Computed values

## orthorhombic W<sub>4</sub>Ru<sub>3</sub>Ir (space group Fmm2)
PET-OMAD-S (machine-learned potential) results
bulk modulus B: 314 GPa

## TiAuAl (space group F-43m)
HISS results
bulk modulus B: 140 GPa

## rhombohedral Sc<sub>2</sub>AsO (space group R-3m)
SevenNet-0 (machine-learned potential) results
remark: doubtful: it relaxed to a cell whose proportions differ from the given one's by over 8%
bulk modulus B: 116 GPa

## tetragonal NbAu<sub>2</sub>Ag (space group P4/mmm)
DFT (PBEsol) results
bulk modulus B: 167 GPa

## monoclinic MgZn<sub>3</sub>S<sub>2</sub>Te<sub>2</sub> (space group Pm)
r2SCAN meta-GGA results
bulk modulus B: 55 GPa

## HfTa3C2 (space group P-3m1)
MACE-MPA-0 (machine-learned potential) results
bulk modulus B: 216 GPa

## Rb2MgSnTe4 (space group I-42m)
DFT (PBEsol) results
bulk modulus B: 18 GPa

## trigonal RuPt<sub>2</sub>O<sub>6</sub> (space group P-31m)
rVV10 results
bulk modulus B: 83 GPa

## triclinic VSeSN<sub>3</sub>Cl<sub>2</sub> (space group P-1)
PET-OMat-S+D3(BJ) (machine-learned potential) results
bulk modulus B: 17 GPa

## tetragonal Sr<sub>2</sub>PtAuAl<sub>12</sub> (space group I4/mmm)
PET-MAD-S 1.6 (machine-learned potential) results
bulk modulus B: 78 GPa

## orthorhombic WPd<sub>2</sub>Pt<sub>6</sub> (space group Immm)
EAM (force field) results
bulk modulus B: 252 GPa

## Ti4InSiC2 (space group P-6m2)
DFT (PBEsol) results
bulk modulus B: 156 GPa

## monoclinic Ti<sub>2</sub>Se<sub>3</sub> (space group P2<sub>1</sub>/m)
DFT (PBEsol) results
bulk modulus B: 67 GPa

## monoclinic Sn<sub>3</sub>Ge<sub>3</sub>S<sub>2</sub>Te<sub>4</sub> (space group Cm)
SevenNet-0 (machine-learned potential) results
bulk modulus B: 22 GPa

## triclinic HgZnCdSSe<sub>2</sub> (space group P1)
DFT (PBEsol) results
remark: doubtful: it relaxed to a cell whose proportions differ from the given one's by over 8%
bulk modulus B: 59 GPa

## trigonal K<sub>3</sub>Cl<sub>2</sub>I (space group P-3m1)
DFT (PBEsol) results
bulk modulus B: 16 GPa

## tetragonal CdBeHg<sub>2</sub>Te<sub>4</sub> (space group I-42m)
DFT (PBEsol) results
bulk modulus B: 46 GPa

## hexagonal YPd<sub>2</sub>Sb (space group P6<sub>3</sub>/mmc)
DFT (PBEsol) results
bulk modulus B: 121 GPa

## monoclinic MgSnPb<sub>3</sub>Se<sub>5</sub> (space group Cm)
SevenNet-l3i5 (machine-learned potential) results
bulk modulus B: 46 GPa

## monoclinic ordered Al<sub>0.25</sub>In<sub>0.75</sub>S (space group Pm)
DFT (PBEsol) results
bulk modulus B: 32 GPa

## Pd2Sn (space group P-62m)
DFT (PBEsol) results
bulk modulus B: 156 GPa

## orthorhombic BaCaMg<sub>2</sub>P<sub>2</sub>H<sub>2</sub> (space group Imma)
PET-OMat-S (machine-learned potential) results
bulk modulus B: 39 GPa

## In3GaTe2Se2 (space group Pm)
MACE-MPA-0+D3(BJ) (machine-learned potential) results
bulk modulus B: 24 GPa

## monoclinic AuAlSeS (space group Cm)
DFT (PBEsol) results
bulk modulus B: 76 GPa